First-principles data

## CuMg2GaSe4 [I-42m], Ho on Cu's site
r2SCAN with HSE06 band edges results
remark: further charges may be stable; 4f levels left out
transition level above valence band (+2/0): 1.73 eV
transition level below conduction band (+2/0): 0.48 eV

## δ-SrSiO3, native silicon interstitial (Si_i)
HSE06 results
remark: further charges may be stable
transition level above valence band (+4/+2): 2.63 eV
transition level below conduction band (+4/+2): 3.56 eV
transition level above valence band (+2/0): 4.05 eV
transition level below conduction band (+2/0): 2.14 eV
transition level above valence band (0/-1): 4.58 eV
transition level below conduction band (0/-1): 1.61 eV

## monoclinic ZrO2 [P21/c], substitutional carbon on the oxygen site next to substitutional fluorine on the oxygen site (C_O–F_O)
HSE06 results
remark: C_O–F_O(+7) may not be converged
transition level above valence band (+7/+5): 2.22 eV
transition level below conduction band (+7/+5): 2.99 eV

## monoclinic PtBaCl6 [C2/c], interstitial hydrogen (H_i)
r2SCAN+rVV10 with HSE06 band edges results
transition level above valence band (+1/0): 2.19 eV
transition level below conduction band (+1/0): 0.91 eV
transition level above valence band (0/-1): 2.51 eV
transition level below conduction band (0/-1): 0.59 eV